Relaxed structures from a DFT study of these cases:
- cleavage on the (10-10) plane of HfB2 (P6/mmm); AlB2-type structure
- the (10-10) surface of HfB2 (P6/mmm); AlB2-type structure

They can include metastable forms, forms that only their symmetry keeps from distorting, and reference structures, such as a clean host or a free molecule. Many lattices were held, and may come from another functional. Learned potentials proposed many of the starting structures, and made any amorphous part.

A slab (12 B and 6 Hf atoms), relaxed in r2SCAN with the first 4 atoms held:
18
Lattice="3.1362 0 0 0 3.4825 0 0 0 27.9" pbc="T T F"
Hf 1.568 0 12.587
B 0 1.741 13.493
B 1.568 1.741 14.398
Hf 0 0 15.303
B 0 1.741 6.355
Hf 1.568 0 7.031
B 0 1.741 8.07
B 1.568 1.741 8.957
Hf 0 0 9.872
B 1.568 1.741 10.773
B 0 1.741 11.676
B 1.568 1.741 16.214
B 0 1.741 17.118
Hf 1.568 0 18.018
B 0 1.741 18.933
B 1.568 1.741 19.821
Hf 0 0 20.86
B 1.568 1.741 21.535

A slab (12 B and 6 Hf atoms), relaxed in r2SCAN with the first 4 atoms held:
18
Lattice="3.1362 0 0 0 3.4825 0 0 0 27.9" pbc="T T F"
B 0.001 1.741 12.587
Hf 1.569 0 13.493
B 0.001 1.741 14.398
B 1.569 1.741 15.303
B 1.569 1.741 6.544
B 0.001 1.741 7.076
Hf 1.569 0 8.083
B 0.001 1.741 8.965
B 1.569 1.741 9.868
Hf 0.001 0 10.787
B 1.569 1.741 11.683
Hf 0.001 0 16.213
B 1.569 1.741 17.108
B 0.001 1.741 18.007
Hf 1.569 0 18.934
B 0.001 1.741 19.846
B 1.569 1.741 20.752
Hf 0.001 0 21.57

A slab (24 B and 12 Hf atoms), relaxed in r2SCAN with the first 8 atoms held:
36
Lattice="3.1362 -3.4825 0 3.1362 3.4825 0 0 0 27.9" pbc="T T F"
B 3.136 -1.741 12.587
B 3.136 1.741 12.587
Hf 1.568 0 13.493
Hf 4.704 0 13.493
B 3.136 -1.741 14.398
B 3.136 1.741 14.398
B 1.568 -1.741 15.303
B 1.568 1.741 15.303
B 1.568 -1.741 6.545
B 1.568 1.741 6.545
B 3.136 -1.741 7.077
B 3.136 1.741 7.077
Hf 1.568 0 8.083
Hf 4.704 0 8.083
B 3.136 -1.741 8.965
B 3.136 1.741 8.965
B 1.568 -1.741 9.868
B 1.568 1.741 9.868
Hf 0 0 10.786
Hf 3.136 0 10.786
B 1.568 -1.741 11.683
B 1.568 1.741 11.683
Hf 0 0 16.213
Hf 3.136 0 16.213
B 1.568 -1.741 17.108
B 1.568 1.741 17.108
B 3.136 -1.741 18.007
B 3.136 1.741 18.007
Hf 1.568 0 18.934
Hf 4.704 0 18.934
B 3.136 -1.741 19.846
B 3.136 1.741 19.846
B 1.568 -1.741 20.752
B 1.568 1.741 20.752
Hf 0 0 21.57
Hf 3.136 0 21.57

A slab (24 B and 12 Hf atoms), relaxed in r2SCAN with the first 10 atoms held:
36
Lattice="3.1362 -3.4825 0 3.1362 3.4825 0 0 0 28.8" pbc="T T F"
B 3.136 -1.742 12.587
B 3.136 1.741 12.587
Hf 1.568 0 13.493
Hf 4.704 0 13.493
B 3.136 -1.742 14.398
B 3.136 1.741 14.398
B 1.568 -1.742 15.303
B 1.568 1.741 15.303
Hf 0 0 16.209
Hf 3.136 0 16.209
B 1.568 1.741 6.576
B 3.248 -1.742 7.204
B 3.025 1.741 7.204
Hf 1.568 -0.071 8.016
Hf 4.704 0.07 8.016
B 3.145 -1.742 8.966
B 3.127 1.741 8.966
B 1.568 -1.742 9.861
B 1.568 1.741 9.882
Hf 0 0 10.778
Hf 3.136 0 10.778
B 1.568 -1.742 11.673
B 1.568 1.741 11.687
B 1.568 -1.742 17.117
B 1.568 1.741 17.121
B 3.134 -1.742 18.02
B 3.138 1.741 18.02
Hf 1.568 -0.002 18.943
Hf 4.704 0.002 18.943
B 3.13 -1.742 19.848
B 3.143 1.741 19.848
B 1.568 1.741 20.721
B 1.568 -1.742 20.753
Hf 0 0 21.73
Hf 3.136 0 21.73
B 1.568 1.741 22.446

A slab (24 B and 12 Hf atoms), relaxed in r2SCAN with the first 8 atoms held:
36
Lattice="3.1362 0 0 0 6.9649 0 0 0 27.9" pbc="T T F"
B 0 1.741 12.587
B 0 5.224 12.587
Hf 1.568 0 13.493
Hf 1.568 3.482 13.493
B 0 1.741 14.398
B 0 5.224 14.398
B 1.568 1.741 15.303
B 1.568 5.224 15.303
B 1.568 1.741 6.545
B 1.568 5.224 6.545
B 0 1.741 7.077
B 0 5.224 7.077
Hf 1.568 0 8.083
Hf 1.568 3.482 8.083
B 0 1.741 8.965
B 0 5.224 8.965
B 1.568 1.741 9.868
B 1.568 5.224 9.868
Hf 0 0 10.786
Hf 0 3.482 10.786
B 1.568 1.741 11.683
B 1.568 5.224 11.683
Hf 0 0 16.213
Hf 0 3.482 16.213
B 1.568 1.741 17.108
B 1.568 5.224 17.108
B 0 1.741 18.007
B 0 5.224 18.007
Hf 1.568 0 18.934
Hf 1.568 3.482 18.934
B 0 1.741 19.846
B 0 5.224 19.846
B 1.568 1.741 20.752
B 1.568 5.224 20.752
Hf 0 0 21.57
Hf 0 3.482 21.57

A slab (24 B and 12 Hf atoms), relaxed in r2SCAN with the first 10 atoms held:
36
Lattice="3.1362 0 0 0 6.9649 0 0 0 28.8" pbc="T T F"
B 0 1.742 12.587
B 0 5.224 12.587
B 1.568 1.742 13.492
B 1.568 5.224 13.492
Hf 0 0.001 14.398
Hf 0 3.483 14.398
B 1.568 1.742 15.303
B 1.568 5.224 15.303
B 0 1.742 16.208
B 0 5.224 16.208
Hf 1.568 0.001 6.335
B 0 1.581 7.2
B 0 5.385 7.2
B 1.568 1.714 8.01
B 1.568 5.252 8.01
Hf 0 3.483 8.875
Hf 0 0.001 9.04
B 1.568 1.757 9.863
B 1.568 5.209 9.863
B 0 1.762 10.762
B 0 5.204 10.762
Hf 1.568 0.001 11.698
Hf 1.568 3.483 11.67
Hf 1.568 0.001 17.126
Hf 1.568 3.483 17.097
B 0 1.722 18.034
B 0 5.244 18.034
B 1.568 1.727 18.933
B 1.568 5.239 18.933
Hf 0 3.483 19.755
Hf 0 0.001 19.92
B 1.568 1.769 20.785
B 1.568 5.197 20.785
B 0 1.903 21.595
B 0 5.063 21.595
Hf 1.568 3.483 22.46
